* nitrogen-deficient layered hexagonal Al0.67Sc0.33N (no buckling allowed) with Ca at a cation fraction of 18.8% compensated by vacancies at 6.25% of the nitrogen positions, unstressed, disorder represented by a single Al23Sc16Ca9N45 quasirandom cell: r2SCAN+rVV10 mean Bader net atomic charge on aluminum 2.48 e, mean Bader net atomic charge on scandium 1.86 e, mean Bader net atomic charge on calcium 1.41 e, mean Bader net atomic charge on nitrogen -2.21 e
* zinc blende Al0.75Sc0.25N with Y on 2.08% of the cation sites, stress-free, one quasi-random Al35Sc12YN48 cell: r2SCAN+rVV10 mean Bader net atomic charge on aluminum 2.48 e, mean Bader net atomic charge on scandium 1.86 e, mean Bader net atomic charge on yttrium 1.93 e, mean Bader net atomic charge on nitrogen -2.32 e